Simulation summary

We ran HSE06 on r2SCAN geometries on a Ga atom (bonded to 4 O at 1.81 to 1.93 Å) in amorphous 1:2:1 indium-gallium-zinc oxide (no defects, quench #7) (remark: such values missed their lab check; a learned potential made the glass) and found that its gallium-71 quadrupolar coupling C_Q is 19.8 MHz.
We ran HSE06 on r2SCAN geometries on a Ga atom (neighbours O at 1.83, 1.85 and 1.87 Å; H at 1.63 Å; nearest metal Ga at 2.98 Å; 1.63 Å from the defect) at an O vacancy holding one H (charge +1; as H on metal; the missing O was bonded to 2 Ga and 1 Zn; nearest metals Ga at 1.8 Å, Zn at 1.9 Å, Ga at 2.8 Å, Ga at 3.2 Å and In at 3.5 Å) in amorphous In-Ga-Zn oxide (In:Ga:Zn = 10:1:1) (remark: such values missed their lab check; a learned potential made the glass) and found that its gallium-71 quadrupolar coupling C_Q is -7.1 MHz and its quadrupole asymmetry parameter η is 0.07.
We ran r2SCAN on a Ga atom (bonded to 5 O at 1.82 to 2.18 Å) in amorphous 3:2:1 indium-gallium-zinc oxide (no defects, quench #7) (remark: such values missed their lab check; a learned potential made the glass) and found that its gallium-71 quadrupolar coupling C_Q is -23.0 MHz and its quadrupole asymmetry parameter η is 0.67.
We ran r2SCAN on a Ga atom (bonded to 5 O; 2.49 Å from the defect) at interstitial H (charge -1; as H on metal; nearest metals Ga at 1.5 Å, Zn at 2.4 Å, Ga at 2.5 Å, Ga at 2.9 Å and Ga at 3.3 Å) in amorphous Ga-Zn-O with Ga:Zn = 2:1 (remark: such values missed their lab check; a learned potential made the glass; usually not the lowest form at this charge) and found that its gallium-71 quadrupolar coupling C_Q is 21.7 MHz and its quadrupole asymmetry parameter η is 0.66.
When a Ga atom (bonded to 5 O at 1.88 to 2.11 Å) in amorphous 1:4:1 indium-gallium-zinc oxide (no defects, quench #7) is calculated with HSE06 on r2SCAN geometries (remark: such values missed their lab check; a learned potential made the glass), the gallium-71 quadrupolar coupling C_Q is -7.8 MHz.
When a Ga atom (bonded to 4 O; 3.70 Å from the defect) at an O vacancy holding two H (charge +2; as one H on metal and a hydroxyl; the missing O was bonded to 2 In and 2 Ga; nearest metals Ga at 1.8 Å, In at 2.4 Å, Ga at 2.4 Å, In at 2.4 Å and Ga at 3.4 Å) in amorphous In-Ga-O with In:Ga = 3:1 is calculated with LAK on r2SCAN geometries (remark: such values missed their lab check; a learned potential made the glass), the gallium-71 quadrupolar coupling C_Q is -12.5 MHz.
We ran HSE06 on r2SCAN geometries on a Ga atom (bonded to 4 O; 3.46 Å from the defect) at interstitial H (charge -1; as H on metal; nearest metals In at 1.9 Å, In at 2.0 Å, Ga at 3.0 Å, Ga at 3.2 Å and In at 3.4 Å) in amorphous 2:3:1 indium-gallium-zinc oxide (remark: such values missed their lab check; a learned potential made the glass; the structure isn't a minimum in HSE06; usually not the lowest form at this charge) and found that its gallium-71 quadrupolar coupling C_Q is 16.8 MHz.
When a Ga atom (bonded to 4 O at 1.80 to 1.93 Å) in amorphous 1:3:6 indium-gallium-zinc oxide (no defects, quench #6) is calculated with HSE06 on r2SCAN geometries (remark: such values missed their lab check; a learned potential made the glass), the gallium-71 quadrupolar coupling C_Q is -22.2 MHz.
When a Ga atom (bonded to 4 O at 1.82 to 1.88 Å) in amorphous 5:1:3 indium-gallium-zinc oxide (no defects, quench #5) is calculated with r2SCAN (remark: such values missed their lab check; a learned potential made the glass), the gallium-71 quadrupolar coupling C_Q is -9.2 MHz and the quadrupole asymmetry parameter η is 0.10.
We ran r2SCAN on a Ga atom (bonded to 4 O; 2.33 Å from the defect) at interstitial H (charge -1; as H on metal; nearest metals In at 1.8 Å, Ga at 2.3 Å, Ga at 2.5 Å, In at 3.0 Å and In at 3.1 Å) in amorphous In-Ga-O with In:Ga = 1:2 (remark: such values missed their lab check; a learned potential made the glass; usually not the lowest form at this charge) and found that its gallium-71 quadrupolar coupling C_Q is 14.5 MHz and its quadrupole asymmetry parameter η is 0.71.
When a Ga atom (bonded to 5 O at 1.81 to 2.11 Å) in amorphous Ga-Zn-O with Ga:Zn = 5:1 (no defects, quench #8) is calculated with r2SCAN (remark: such values missed their lab check; a learned potential made the glass), the gallium-71 quadrupolar coupling C_Q is -20.1 MHz and the quadrupole asymmetry parameter η is 0.64.
We ran LAK on r2SCAN geometries on a Ga atom (bonded to 4 O; 2.83 Å from the defect) at interstitial H (charge +1; as a hydroxyl; nearest metals Ga at 2.4 Å, In at 2.6 Å, Ga at 2.8 Å, Ga at 2.9 Å and In at 3.0 Å) in amorphous In-Ga-O with In:Ga = 2:1 (remark: such values missed their lab check; a learned potential made the glass) and found that its gallium-71 quadrupolar coupling C_Q is -15.8 MHz.
When a Ga atom (bonded to 4 O; 3.06 Å from the defect) at interstitial H (charge +1; as a hydroxyl; nearest metals Ga at 2.4 Å, Ga at 2.5 Å, Ga at 2.8 Å, Ga at 3.0 Å and Ga at 3.1 Å) in amorphous Ga2O3 is calculated with HSE06 on r2SCAN geometries (remark: such values missed their lab check; a learned potential made the glass; includes a lasting rearrangement of the glass), the gallium-71 quadrupolar coupling C_Q is -14.0 MHz.
When a Ga atom (bonded to 4 O; to 5 O without the defect; 3.44 Å from the defect) at an O vacancy holding one H (charge +1; as H on metal; the missing O was bonded to 1 Ga and 2 Zn; nearest metals Zn at 2.0 Å, Ga at 2.1 Å, Zn at 2.3 Å, Ga at 2.9 Å and Ga at 3.2 Å) in amorphous Ga-Zn-O with Ga:Zn = 1:1 is calculated with r2SCAN (remark: such values missed their lab check; a learned potential made the glass), the gallium-71 quadrupolar coupling C_Q is 18.5 MHz and the quadrupole asymmetry parameter η is 0.65.
We ran r2SCAN on a Ga atom (bonded to 4 O; 3.22 Å from the defect) at an O vacancy with one H 2.7 Å away (charge -1; as H on metal; the missing O was bonded to 2 In and 1 Zn; the metals nearest to the vacant site are Zn at 1.7 Å, In at 1.7 Å, In at 2.3 Å, Zn at 3.2 Å and In at 3.3 Å) in amorphous InGaZnO4 of low density (5.53 g/cm³) (remark: such values missed their lab check; a learned potential made the glass; metals trap two of the electrons, and in HSE06 such forms are almost never as stable as charge +1; the sign means little, as η is near 1) and found that its gallium-71 quadrupolar coupling C_Q is 16.0 MHz and its quadrupole asymmetry parameter η is 0.92.
We ran LAK on r2SCAN geometries on a Ga atom (bonded to 5 O; 2.76 Å from the defect) at an O vacancy (charge 0; the missing O was bonded to 3 Ga; nearest metals Ga at 1.4 Å, Ga at 1.6 Å, Ga at 2.8 Å, Ga at 3.2 Å and Ga at 3.4 Å) in amorphous In-Ga-O with In:Ga = 1:5 (remark: such values missed their lab check; a learned potential made the glass) and found that its gallium-71 quadrupolar coupling C_Q is 20.4 MHz.
We ran HSE06 on r2SCAN geometries on a Ga atom (bonded to 4 O; 3.89 Å from the defect) at interstitial H (charge -1; as a hydroxyl; nearest metals Ga at 2.4 Å, In at 2.7 Å, In at 2.8 Å, Ga at 3.0 Å and Ga at 3.1 Å) in amorphous In-Ga-O with In:Ga = 1:1 (remark: such values missed their lab check; a learned potential made the glass; it may ionize in a larger cell; metals trap two of the electrons, and in HSE06 such forms are almost never as stable as charge +1) and found that its gallium-71 quadrupolar coupling C_Q is -21.0 MHz.
We ran HSE06 on r2SCAN geometries on a Ga atom (bonded to 5 O at 1.85 to 2.00 Å) in amorphous 2:1:3 indium-gallium-zinc oxide (no defects, quench #6) (remark: such values missed their lab check; a learned potential made the glass) and found that its gallium-71 quadrupolar coupling C_Q is 15.3 MHz.
When a Ga atom (bonded to 4 O; 2.35 Å from the defect) at interstitial H (charge -1; as a hydroxyl; nearest metals Ga at 2.4 Å, Ga at 2.6 Å, Ga at 2.6 Å, Zn at 2.7 Å and Zn at 2.8 Å) in amorphous In-Ga-Zn oxide (In:Ga:Zn = 1:1:4) is calculated with LAK on r2SCAN geometries (remark: such values missed their lab check; a learned potential made the glass; it may ionize in a larger cell; metals trap two of the electrons, and in HSE06 such forms are almost never as stable as charge +1; includes a lasting rearrangement of the glass), the gallium-71 quadrupolar coupling C_Q is -8.5 MHz.
We ran HSE06 on r2SCAN geometries on a Ga atom (bonded to 4 O at 1.83 to 1.92 Å) in amorphous Ga-Zn oxide (Ga:Zn = 1:2) (defect-free, quenched sample 7) (remark: such values missed their lab check; a learned potential made the glass) and found that its gallium-71 quadrupolar coupling C_Q is 16.8 MHz.
We ran r2SCAN on a Ga atom (bonded to 4 O; 3.80 Å from the defect) at an O vacancy holding one H (charge -1; as H on metal; the missing O was bonded to 2 Ga and 1 Zn; nearest metals Ga at 1.5 Å, Ga at 1.7 Å, Zn at 2.1 Å, Zn at 3.2 Å and Zn at 3.4 Å) in amorphous 1:1:2 indium-gallium-zinc oxide (remark: such values missed their lab check; a learned potential made the glass; metals trap two of the electrons, and in HSE06 such forms are almost never as stable as charge +1) and found that its gallium-71 quadrupolar coupling C_Q is -8.7 MHz and its quadrupole asymmetry parameter η is 0.75.